First-principles data

According to r2SCAN meta-GGA, SrZnOS (P212121) has an electron effective mass along b of 0.28 m_e, an electron effective mass along the c axis of 0.31 m_e and a conduction-band effective mass along a of 0.33 m_e.